Compound; Case; Method; Shortest distance from the molecule's H to the sheet's N [Å]; Shortest distance from the molecule's F to the sheet's N [Å]; F-H bond length in the molecule [Å]; Widening of the opening (mean in-plane move of the nearest H atoms away from the guest) [Å]; Widening of the opening (mean in-plane move of the nearest N atoms away from the guest) [Å]; Largest displacement of an atom of the sheet [Å]
one HF molecule on a free-standing h-BN monolayer with a pore of four hexagons fused like pyrene (16 atoms removed), each of the 10 pore-edge atoms saturated by one H; TS geometry for translocation, relaxed defect not the same on both sides, one termed the upper side; r²SCAN+rVV10; 2.60; 3.12; 0.935; 0.03; 0.02; 0.78